Within DFT-PBEsol, Cd substituting for Li in CsLi2Cl3 in Cmcm (1 in 8) is found to have a calculated widest gap near the Fermi level of 2.927 eV and a calculated gap between filled and empty levels of 0.352 eV.
Sn on the Si site (SnSi) in 3C-carborundum (1 of 27 replaced) was studied in PBEsol+D3, where its calculated widest gap near the Fermi level equals 1.199 eV and its calculated gap between filled and empty levels equals 1.199 eV. Measurements on undoped SiC (3C, F-43m) find a band gap of 2.2 eV (bulk).
A neutral Sb vacancy in Ga2PSb in P-4m2 (under +1% of biaxial strain in the (001) plane, 32-atom cell) was studied in revPBE, where its calculated widest gap near the Fermi level equals 0.224 eV and its calculated gap between filled and empty levels equals 0.000 eV.
Bi on the Sn site (BiSn) in O4 Si1 Sn1 in P2_1 (1 of 4 replaced) was studied in vdW-DF-cx, where its calculated widest gap near the Fermi level equals 1.917 eV and its calculated gap between filled and empty levels equals 0.186 eV.
Within DFT-r2SCAN, O on the N site (ON) (next to 1 In and 3 Y) in yttrium aluminum indium nitride (Y3Al2InN6) in P31m (x_O = 8.33%) is found to have a calculated widest gap near the Fermi level of 1.152 eV and a calculated gap between filled and empty levels of 0.000 eV.
tantalum niobium oxide (TaNbO5) in Pmc2_1 was studied in HSE06@PBE, where its calculated widest gap near the Fermi level equals 4.611 eV and its calculated gap between filled and empty levels equals 4.611 eV.
Within LAK, Cl on the S site (ClS) in cesium lanthanum sulfide (CsLaS2) in R-3m (1 of 14 replaced) is found to have a calculated widest gap near the Fermi level of 2.998 eV and a calculated gap between filled and empty levels of 0.000 eV.
Within DFT-PBEsol, Al on the Cd site (AlCd) in magnesium cadmium zinc sulfide (MgCdZn2S4) in P3m1 (1 of 4 replaced) is found to have a calculated widest gap near the Fermi level of 1.928 eV and a calculated gap between filled and empty levels of 0.000 eV.
chromium zirconium oxide (CrZrO3) in Pnma was studied in DFT-HSE06 (remark: not the ground state), where its calculated widest gap near the Fermi level equals 2.126 eV, its calculated gap between filled and empty levels equals 2.126 eV and its largest spin moment on one atom equals 3.716 μB.
Within HSE06@PBE, the neutral O vacancy (VO) (site 3 of 4) in Ge3 O8 Si1 in C2 (24-atom supercell) is found to have a calculated widest gap near the Fermi level of 5.619 eV and a calculated gap between filled and empty levels of 5.619 eV.
Within DFT-HSE06, the neutral P vacancy (VP) (site 1 of 2) in Al5 As1 P4 in Cm (30-atom supercell) is found to have a calculated widest gap near the Fermi level of 0.974 eV, a calculated gap between filled and empty levels of 0.536 eV, a net spin moment of the cell of 1 μB and a largest spin moment on one atom of 0.062 μB.
The neutral Se vacancy (VSe) (site 3 of 3) in Mo1 Se3 Te1 W1 in P3m1 (24-atom supercell) was studied in PBE0@PBE, where its calculated widest gap near the Fermi level equals 1.204 eV and its calculated gap between filled and empty levels equals 1.204 eV.